formula; space group; case; method; net spin on all the Mo atoms [electrons]; net spin on all the O atoms [electrons]; net spin on all the Sn atoms [electrons]
rutile SnO2; P4_2/mnm, No. 136; Mo substituting for Sn, charge +1, spin 1/2, about D2h symmetry; hybrid DFT (HSE06); 0.83; 0.11; 0.05